DFT results

orthorhombic Al1 Cu1 S1 Se1 (No. 24) by r2SCAN => largest component of the Pockels tensor 0.44 pm/V, (n³r)_max 7.20 pm/V, largest electro-optic n³r normalised to the permittivity along the field 0.86 pm/V
MgBeS2 (I-42d) by r2SCAN => largest component of the Pockels tensor 0.33 pm/V, (n³r)_max 3.03 pm/V, largest electro-optic n³r normalised to the permittivity along the field 0.42 pm/V